Ba<sub>2</sub>MgSeO<sub>6</sub> (#225), (110) facet, 5.6 Å thin film by r2SCAN => surface energy γ 1.2 J m-2
IrRh2NiAl4 (R-3m), (10-10) surface, 6.0 Å film by MACE-MPA-0 (machine-learned potential) => surface energy γ 2.0 J m-2
perovskite scandium chromite, (001) facet, 10.0 Å thin film by r2SCAN+rVV10 (remark: not the ground state; doubtful: it includes the strain energy of another functional's geometry) => surface energy γ 2.2 J m-2
Eu<sub>2</sub>H<sub>3</sub>Br (#164), (11-20) facet, 4.0 Å thin film by PBEsol => surface energy γ 0.6 J m-2
HgInPSe (#160), (11-20) facet, 12.6 Å thin film by PET-OMat-S (machine-learned potential) => surface energy γ 0.3 J m-2
Mn2TiS4 (C2/m), (110) surface, 9.4 Å film by optB86b-vdW (remark: doubtful: it includes the strain energy of another functional's geometry) => surface energy γ 0.9 J m-2
Co<sub>3</sub>Ni (#139), (100) facet, 3.5 Å thin film by SevenNet-l3i5 (machine-learned potential) => surface energy γ 2.0 J m-2
LaAuS<sub>2</sub> (#12), (010) facet, 9.2 Å thin film by r2SCAN+D3(BJ) => surface energy γ 0.7 J m-2